Calculated properties

At the DFT (PBE) level, intermetallic CaBi in P63/mmc, #194 shows a computed band gap of 0.00 eV.
According to DD-r2SCANH with spin-orbit coupling, Li2BaSiS4 in I-42m has a computed band gap of 4.55 eV.
At the HSE06 hybrid DFT level, lutetium copper cadmium selenide (LuCuCd2Se4) in R3m, #160 shows a computed band gap of 1.62 eV.
According to HSE06 hybrid DFT, rhombohedral perovskite CsGeCl3 has a computed band gap of 2.43 eV.
According to HSE06 hybrid DFT, ordered Na0.5Li0.5Br in Pmc21, #26 has a computed band gap of 5.59 eV.
According to HSE06 hybrid DFT, Li7Ag2As3 in Imm2 has a computed band gap of 1.15 eV.
According to r2SCAN meta-GGA, BaAgIn2Bi in I4mm has a computed band gap of 0.00 eV.
According to r2SCAN meta-GGA, ZrTa2Tc2Os in P3m1 has a computed band gap of 0.00 eV.